Q: What does DFT (PBEsol) give for a neutral La-on-Pt antisite (4-fold site) in La2Pt3InGe4 (P-4m2) (30-atom cell)?
A: The density of states N(E) averaged over approximately EF ± 0.4 eV is 0.407 states/eV per atom.

Task: estimate the v2-sregTM result for a neutral Ag self-interstitial in Ba2MgAg2 (P4/mbm, tetragonal) (simulation box of 30 atoms).
Answer: density of states N(E) averaged over approximately EF ± 0.4 eV 0.707 states/eV per atom

Q: What does BEEF-vdW give for RuZn6 (Fm-3m, cubic)?
A: The density of states N(E) averaged over approximately EF ± 0.4 eV is 0.352 states/eV per atom.

Q: What does WC give for a Ru substitutional on In (11-fold site) in Ni2In3 (P-3m1, trigonal) (substitution level 1/18)?
A: The density of states N(E) averaged over approximately EF ± 0.4 eV is 0.504 states/eV per atom.

Q: What does r2SCAN+SOC give for a Zr substitutional on Ti in Ti2CrPt2CuAl2 (P-4m2, tetragonal) (substitution level 1/8)?
A: The density of states N(E) averaged over approximately EF ± 0.4 eV is 0.453 states/eV per atom.

Q: What does r2SCAN+rVV10 give for Bi substituting for Ge in YGeS (I4/mmm) (1 in 10)?
A: The density of states N(E) averaged over approximately EF ± 0.4 eV is 0.311 states/eV per atom.

Task: estimate the rMS-RPBEl result for a Se substitutional on Mo in cubic perovskite BaMoO3 (Pm-3m, cubic) (doped with 25% selenium) (remark: doubtful: the average over energy may be far from the value at the Fermi level itself, and can even change the other way).
Answer: density of states N(E) averaged over approximately EF ± 0.4 eV 0.348 states/eV per atom

Task: estimate the MS1 result for La4Co2Zn3 (P2/m, monoclinic).
Answer: density of states N(E) averaged over approximately EF ± 0.4 eV 0.799 states/eV per atom